First-principles data

Compound & Symmetry & Case & Method & Result \\
\hline
TaMoSe$_{3}$Te & - & two-dimensional (2D) nanosheet, strained +1% along both in-plane axes & r2SCAN & average nearest-neighbor distance 2.593 Å; out-of-plane distance between the outermost atoms 3.500 Å; shortest center-to-vertex distance in the Se coordination polyhedron 2.549 Å; distance from Se to its farthest first-shell neighbor 2.603 Å \\
21R-silicon carbide & R3m, rhombohedral & strained +2.25% in shear between [0001] and [1-100] & PBEsol & average nearest-neighbor distance 1.881 Å; shortest center-to-vertex distance in the Si coordination polyhedron 1.879 Å; distance from Si to its farthest first-shell neighbor 1.896 Å \\
aluminum nitride & - & two-dimensional (2D) nanosheet & LDA & average nearest-neighbor distance 1.789 Å; out-of-plane distance between the outermost atoms 0.000 Å; a-axis lattice constant 3.098 Å; average of the 3 shortest interatomic distances from the Al site 1.789 Å \\
CuGaSi & P4/nmm & -4.5% biaxial strain in the (001) plane, other dimensions held & PBE & average nearest-neighbor distance 2.417 Å; shortest center-to-vertex distance in the Si coordination polyhedron 2.370 Å; distance from Si to its farthest first-shell neighbor 2.510 Å \\
Cd4S3Te & P3m1 & -3.6% biaxial strain in the (0001) plane, other dimensions held & PBEsol & average nearest-neighbor distance 2.503 Å; shortest center-to-vertex distance in the Cd coordination polyhedron 2.452 Å; distance from Cd to its farthest first-shell neighbor 2.736 Å \\
HfTi$_{2}$V$_{3}$N$_{6}$ & C2/m, monoclinic & uniaxially strained by +2% along [001], zero transverse strain & r2SCAN & average nearest-neighbor distance 2.078 Å; shortest center-to-vertex distance in the Ti coordination polyhedron 2.087 Å; distance from Ti to its farthest first-shell neighbor 2.199 Å \\
SnMgO2 & - & sheet, +1.5% uniaxial strain along a shortest lattice vector & PBE & average nearest-neighbor distance 2.064 Å; out-of-plane distance between the outermost atoms 1.465 Å; shortest center-to-vertex distance in the Sn coordination polyhedron 2.261 Å; distance from Sn to its farthest first-shell neighbor 2.266 Å; lateral strain ε$_{lat}$ (in-plane) -1.027 % \\
ordered GaSe$_{0.5}$S$_{0.5}$ & - & two-dimensional (2D) nanosheet & PBE & average nearest-neighbor distance 2.438 Å; out-of-plane distance between the outermost atoms 4.748 Å; a-axis lattice constant 3.734 Å; average of the 4 shortest interatomic distances from the Ga site 2.447 Å \\
PbHg$_{3}$SeTe$_{3}$ & P4/mmm, tetragonal & at the lattice parameters of CdHg$_{3}$SeTe$_{3}$ & PBEsol & average nearest-neighbor distance 2.959 Å; average of the 6 shortest interatomic distances from the Pb site 2.966 Å \\
ordered Sn$_{0.25}$Ge$_{0.25}$Si$_{0.5}$O$_{2}$ & Immm, orthorhombic & uniaxially strained by +2% along [100], zero transverse strain & r2SCAN & average nearest-neighbor distance 1.833 Å; shortest center-to-vertex distance in the Ge coordination polyhedron 1.882 Å; distance from Ge to its farthest first-shell neighbor 1.997 Å \\
SrMgCuAs$_{2}$ & P3m1, trigonal & at the lattice parameters of SrMgCuSb$_{2}$ & PBEsol & average nearest-neighbor distance 2.802 Å; average of the 4 shortest interatomic distances from the As site 2.690 Å \\
SnGe3Si2N8 & Pm & +1.5% biaxial strain in the (001) plane, other dimensions held & LDA & average nearest-neighbor distance 1.797 Å; shortest center-to-vertex distance in the Si coordination polyhedron 1.746 Å; distance from Si to its farthest first-shell neighbor 1.835 Å \\
La$_{2}$Al$_{2}$I & P6$_{3}$/mmc, hexagonal & at the lattice parameters of La$_{2}$Ru$_{2}$I & PBE & average nearest-neighbor distance 2.981 Å; average of the 3 shortest interatomic distances from the Al site 2.514 Å \\
CdZnTe2 & R3m & +1.12% shear strain between [1-100] and [11-20] & PBEsol & average nearest-neighbor distance 2.675 Å; shortest center-to-vertex distance in the Zn coordination polyhedron 2.626 Å; distance from Zn to its farthest first-shell neighbor 2.685 Å \\
Sr2CuO3 & Immm & -2.4% biaxial strain in the (001) plane, other dimensions held & PBE & average nearest-neighbor distance 2.140 Å; shortest center-to-vertex distance in the Cu coordination polyhedron 1.941 Å; distance from Cu to its farthest first-shell neighbor 1.973 Å \\
SrPbSn$_{2}$O$_{6}$ & Amm2, orthorhombic & uniaxially strained by +3% along [010], zero transverse strain & PBE & average nearest-neighbor distance 2.194 Å; shortest center-to-vertex distance in the Sn coordination polyhedron 2.062 Å; distance from Sn to its farthest first-shell neighbor 2.179 Å \\
ordered In$_{0.5}$Al$_{0.5}$P & P3m1, trigonal & at the lattice parameters of GaAlP$_{2}$ & PBEsol & average nearest-neighbor distance 2.322 Å; average of the 4 shortest interatomic distances from the In site 2.422 Å \\
ordered Ba$_{0.5}$Sr$_{0.5}$Hf$_{0.5}$Ti$_{0.5}$O$_{3}$ & Pmmm, orthorhombic & +2% biaxial strain parallel to (100), zero out-of-plane strain & PBEsol & average nearest-neighbor distance 2.183 Å; shortest center-to-vertex distance in the Ba coordination polyhedron 2.901 Å; distance from Ba to its farthest first-shell neighbor 2.902 Å \\
ordered Si$_{1.5}$Ge$_{1.5}$N$_{4}$ & Pm, monoclinic & strained +1.5% in shear between [100] and [010] & PBE & average nearest-neighbor distance 1.771 Å; shortest center-to-vertex distance in the Ge coordination polyhedron 1.823 Å; distance from Ge to its farthest first-shell neighbor 1.870 Å \\
Ga$_{3}$Al$_{3}$As$_{5}$Sb & P3m1, trigonal & +2% biaxial strain parallel to (0001), zero out-of-plane strain & PBEsol & average nearest-neighbor distance 2.486 Å; shortest center-to-vertex distance in the Al coordination polyhedron 2.475 Å; distance from Al to its farthest first-shell neighbor 2.516 Å \\
ordered CoNiGe$_{0.5}$Si$_{1.5}$ & Pm, monoclinic & +2.4% biaxial strain parallel to (001), zero out-of-plane strain & PBE & average nearest-neighbor distance 2.326 Å; shortest center-to-vertex distance in the Si coordination polyhedron 2.298 Å; distance from Si to its farthest first-shell neighbor 2.766 Å \\
VB2 & P6/mmm & on the lattice of TiB2 & PBE & average nearest-neighbor distance 1.961 Å; average of the 12 shortest interatomic distances from the V site 2.380 Å \\
ScYSi$_{2}$O$_{7}$ & C2, monoclinic & at the lattice parameters of ScInSi$_{2}$O$_{7}$ & PBE & average nearest-neighbor distance 1.725 Å; average of the 6 shortest interatomic distances from the Y site 2.267 Å \\
PbSnCS & R3m & on the lattice of PbSnCSe & rev-vdW-DF2 & average nearest-neighbor distance 2.415 Å; average of the 3 shortest interatomic distances from the S site 2.677 Å \\
cubic perovskite barium zirconate & - & +2.4% biaxial strain parallel to (110), zero out-of-plane strain & PBE & average nearest-neighbor distance 2.315 Å; shortest center-to-vertex distance in the Zr coordination polyhedron 2.140 Å; distance from Zr to its farthest first-shell neighbor 2.165 Å \\
TiW2NbSi4 & Pmm2 & +2% uniaxial strain along [010], other dimensions held & r2SCAN & average nearest-neighbor distance 2.614 Å; shortest center-to-vertex distance in the W coordination polyhedron 2.580 Å; distance from W to its farthest first-shell neighbor 3.119 Å \\
IrCoSi$_{2}$ & P2$_{1}$, monoclinic & at the lattice parameters of IrCoGe$_{2}$ & PBEsol & average nearest-neighbor distance 2.305 Å; average of the 13 shortest interatomic distances from the Si site 2.748 Å \\
ordered In$_{0.25}$Ga$_{0.75}$Se$_{0.75}$S$_{0.25}$ & P3m1, trigonal & uniaxially strained by +4.5% along [1-100], zero transverse strain & PBE+D3(BJ) & average nearest-neighbor distance 2.498 Å; shortest center-to-vertex distance in the S coordination polyhedron 2.417 Å; distance from S to its farthest first-shell neighbor 2.471 Å \\
PdNb$_{2}$S$_{3}$Se$_{3}$ & - & two-dimensional (2D) nanosheet, strained +4.8% along both in-plane axes & r2SCAN & average nearest-neighbor distance 2.480 Å; out-of-plane distance between the outermost atoms 3.330 Å; shortest center-to-vertex distance in the Se coordination polyhedron 2.498 Å; distance from Se to its farthest first-shell neighbor 3.509 Å \\
ScPb$_{2}$BiO$_{6}$ & Fm-3m, cubic & at the lattice parameters of ScPb$_{2}$TaO$_{6}$ & PBEsol & average nearest-neighbor distance 2.188 Å; average of the 6 shortest interatomic distances from the Bi site 2.039 Å \\
PtWO$_{4}$ & P2/c, monoclinic & at the lattice parameters of NiWO$_{4}$ & PBE & average nearest-neighbor distance 1.932 Å; average of the 6 shortest interatomic distances from the Pt site 2.073 Å \\
AuNiB & Pmn2$_{1}$, orthorhombic & at the lattice parameters of PdNiB & PBE & average nearest-neighbor distance 2.002 Å; average of the 3 shortest interatomic distances from the Au site 2.205 Å \\